Computed values

## Fe1 Mn1 O6 Ti2 (R3, No. 146)
RPBE results
remark: not the ground state
computed band gap: 0.00 eV

## InCr3O4Cl4, sheet, +1.5% biaxial strain in its plane
GGA-PBE results
largest spin moment on one atom: 3.121 μB

## BaH2 (barium hydride) (Fm-3m, No. 225)
GGA-PBEsol results
static permittivity: 11.0

## Cd2 Se1 Te1 (Cm, No. 8)
vdW-DF-cx results
mean electron mass: 0.06 electron masses

## Cu2ScGaO4 (P-3m1)
r2SCAN meta-GGA results
volume: 11.8 Å³ per atom

## H1 O2 Y1 (Pmn21, No. 31)
GGA-PBE results
density: 4.311 g/cm³
mean distance to the nearest neighbour: 1.485 Å
lattice constant a: 3.508 Å
lattice constant b: 4.873 Å
lattice constant c: 5.494 Å
mean distance from the Y site to its 6 nearest neighbours: 2.309 Å

## cubic lanthanum aluminum oxide, +1% uniaxial strain parallel to [001]
PET-OMat-S (machine-learned potential) results
energy relative to the unstrained cell: 0.845 meV/atom
uniaxial stress, positive in tension: 2.449 GPa

## Pb5 S1 Te4 (I4/mmm, No. 139), pressurized to 1 GPa
GGA-PBEsol results
lattice constant a: 4.464 Å
lattice constant c: 31.44 Å
density: 8.367 g/cm³
mean distance to the nearest neighbour: 3.082 Å
shortest distance from S to its first shell of neighbours: 2.912 Å
longest distance from S to its first shell of neighbours: 3.157 Å

## Ni1 Ru1 Si2 Ta2 (R-3m, No. 166)
PET-OMat-S (machine-learned potential) results
volume: 16.6 Å³ per atom

## Al1 Bi1 O3 (R3m, No. 160)
GGA-PBEsol results
energy of formation: -2.20 eV per atom

## C2 Hf1 N1 Ti2 (P-3m1, No. 164)
PET-OMAD-S (machine-learned potential) results
shear modulus (Hill average): 176.3 GPa
Young's modulus (Hill average): 427.2 GPa
elastic constant C11: 475.1 GPa
elastic constant C12: 128.8 GPa
elastic constant C13: 140.9 GPa
elastic constant C33: 450.2 GPa

## Ni2 Sn1 (P63/mmc, No. 194)
GGA-PBEsol results
energy of formation: -0.21 eV per atom

## As1 Ga3 O12 P2 (C2, No. 5), (001) in-plane biaxial strain of +1.6%
r2SCAN meta-GGA results
remark: doubtful
hole mass (harmonic mean over directions): 3.872 m_e

## Hf1 N4 Nb1 Zr2 (Cmmm, No. 65), (001) in-plane biaxial strain of +1.5%
GGA-PBEsol results
lattice constant a: 6.462 Å
lattice constant b: 9.128 Å
lattice constant c: 3.142 Å
density: 9.137 g/cm³
mean distance to the nearest neighbour: 2.245 Å
shortest distance from Nb to its first shell of neighbours: 2.281 Å

## Al5 As1 P4 (I-4, No. 82)
HSE06@PBE results
computed band gap: 2.24 eV

## Al1 C1 Ga1 O1 (R3m, No. 160)
GGA-PBEsol results
volume: 11.9 Å³ per atom